Task: estimate the LDA+U result for a neutral O vacancy defect (site 4 of 10) in K2Cr3O10 (P21/c) (simulation box of 60 atoms).
Answer: total spin magnetic moment of the cell 2 Bohr magnetons and maximum spin magnetic moment on a single atom 1.142 Bohr magnetons

Task: estimate the r2SCAN+D4 result for MgIn2Ga (I-4m2).
Answer: density of states within about 0.2 eV of the Fermi energy 0.355 states/eV per atom and mean Fermi speed 13.12 10⁵ m/s

Task: estimate the DFT-r2SCAN result for a substitutional Sc impurity at the Sn site in cubic BaSnO3 (Pm-3m) (site fraction 1/8).
Answer: computed maximum gap around the Fermi energy 2.439 eV and computed energy separation between the highest filled and lowest empty states 0.000 eV
In the lab, undoped BaSnO3 (perovskite, Pm-3m) shows a band gap of 3.0 eV (approximate).

Q: What does DFT-HSE06 give for Be2Pr2GeO7 (P-421m) (remark: not the ground state)?
A: The total magnetic moment per atom is 0.33 μB/atom.

Q: What does DFT-r2SCAN give for NbPtGe (Pnma)?
A: The cell volume per atom is 16.0 Å³/atom.

Task: estimate the DFT-HSE06 result for SrCuSn2 (Cmcm) (remark: doubtful: it includes the strain energy of another functional's geometry).
Answer: heat of formation -0.45 eV per atom

Q: What does WC give for a slab cut parallel to the (010) plane of BeZnS2 (~12 Å slab cut parallel to {10-10} of the hexagonal parent structure, with Te occupying the outermost S sites)?
A: The electron affinity χ is 3.04 eV.

Task: estimate the BLYP result for the (001) ε-FeSi-type NiSi surface (film thickness 4.5 Å) (remark: doubtful).
Answer: E_vac − EF 4.24 eV
As measured, NiSi (Pnma) has a work function of 4.84 eV.